1. tetragonal IrAu2Zn5 in I4/mmm: SOGGA near-Fermi-level density of states (DOS, window half-width ≈ 0.2 eV) 0.269 states/eV per atom
2. rhombohedral Ti2Te2P in R-3m, free-standing 2D crystal, number of layers: 1: rev-vdW-DF2 near-Fermi-level density of states (DOS, window half-width ≈ 0.2 eV) 0.483 states/eV per atom
3. orthorhombic LaRhIn2 in Cmcm: DFT-PBEsol near-Fermi-level density of states (DOS, window half-width ≈ 0.2 eV) 0.456 states/eV per atom
4. tetragonal SrCuGaN (1 0 0) surface in P4/nmm, 11.2-Å-thick slab: r²SCAN+SOC near-Fermi-level density of states (DOS, window half-width ≈ 0.2 eV) 0.240 states/eV per atom
5. tetragonal Hf4RhCu (1 0 1) surface in P4/mmm, 12.2-Å-thick slab: BEEF-vdW near-Fermi-level density of states (DOS, window half-width ≈ 0.2 eV) 0.806 states/eV per atom
6. Sc4FeTe in C2/c, (010) surface, 12.1 Å film: DFT (r2SCAN) near-Fermi-level density of states (DOS, window half-width ≈ 0.2 eV) 1.058 states/eV per atom
7. Nb4Mo3Cr in P4/mmm, (110) surface, 11.2 Å film: hybrid DFT (HSE06) near-Fermi-level density of states (DOS, window half-width ≈ 0.2 eV) 0.674 states/eV per atom
8. monoclinic Hf2Ni3Cu4 (0 0 1) surface in C2/m, 18.1-Å-thick slab: hybrid DFT (HSE06) near-Fermi-level density of states (DOS, window half-width ≈ 0.2 eV) 0.332 states/eV per atom